Simulation summary

Calculations on BaHSb (space group R3m) with r2SCAN-L yield a hole conductivity effective mass (directional harmonic mean) of 0.288 m_e.